Simulation summary

Co1 Sc4 Te1 (space group P2_1/m) was studied in DFT-r2SCAN, where its worst-axis ρ0λ equals 63.8 ×10⁻¹⁶ Ω m².
Within DFT-r2SCAN, Ir4 Mg1 Zr3 (space group R-3m) is found to have a worst-axis ρ0λ of 11.6 ×10⁻¹⁶ Ω m² and a spin polarization of the current of 32 %.
Ag1 Au4 Ba5 (space group P4/mmm) was studied in DFT-r2SCAN, where its worst-axis ρ0λ equals 13.6 ×10⁻¹⁶ Ω m².
NiVSe4 (space group P2/m) was studied in r2SCAN+rVV10, where its worst-axis ρ0λ equals 58.6 ×10⁻¹⁶ Ω m² and its spin polarization of the current equals 10 %.
Within DFT-r2SCAN, SrPdGe (space group P21/c) is found to have a worst-axis ρ0λ of 48.6 ×10⁻¹⁶ Ω m².
Mg8GaSn2 (space group C2/m) was studied in DFT-r2SCAN, where its worst-axis ρ0λ equals 16.0 ×10⁻¹⁶ Ω m².
Ag3 Br8 Ir1 (space group R-3m) was studied in r2SCAN+rVV10, where its worst-axis ρ0λ equals 37.2 ×10⁻¹⁶ Ω m².
Sb2 Sc5 (space group Cmcm) was studied in DFT-r2SCAN, where its worst-axis ρ0λ equals 129 ×10⁻¹⁶ Ω m² and its spin polarization of the current equals 1 %.
As4 La2 Ni3 Rh1 (space group P-4m2) was studied in DFT-r2SCAN, where its worst-axis ρ0λ equals 41.0 ×10⁻¹⁶ Ω m² and its spin polarization of the current equals 46 %.
Within DFT-r2SCAN, Co7 Mn2 Y3 (space group R-3m) is found to have a worst-axis ρ0λ of 25.6 ×10⁻¹⁶ Ω m² and a spin polarization of the current of 41 %.
C3 Nb4 Si3 Ti2 (space group C2/c) was studied in DFT-r2SCAN, where its worst-axis ρ0λ equals 21.2 ×10⁻¹⁶ Ω m².
Within DFT-r2SCAN, Ag3 Ba6 Ni1 (space group P2_1/c) is found to have a worst-axis ρ0λ of 58.8 ×10⁻¹⁶ Ω m².
Within DFT-r2SCAN, B2 Mo2 Sc1 (space group P4/mbm) is found to have a worst-axis ρ0λ of 18.4 ×10⁻¹⁶ Ω m².
LaYPt10 (space group Pmmm) was studied in DFT-r2SCAN, where its worst-axis ρ0λ equals 14.7 ×10⁻¹⁶ Ω m².
Ga2 Ru3 Zr1 (space group P-3m1) was studied in DFT-r2SCAN, where its worst-axis ρ0λ equals 15.0 ×10⁻¹⁶ Ω m².
Within DFT-r2SCAN, Ga1 Zn1 (space group P4/mmm) is found to have a worst-axis ρ0λ of 6.52 ×10⁻¹⁶ Ω m².